La-doped polar orthorhombic Hf0.5Zr0.5O2 (Pca2₁) with La on 18.8% of cation sites and charge-compensating vacancies on 4.69% of O sites (stress-free, one quasi-random Hf13Zr13La6O61 cell) was studied in r2SCAN+rVV10 (remark: the polar phase is strongly distorted), where its mean Born effective charge of La equals 4.24 e, its mean Born effective charge of Hf equals 5.19 e, its mean Born effective charge of Zr equals 5.24 e and its mean Born effective charge of O equals -2.64 e.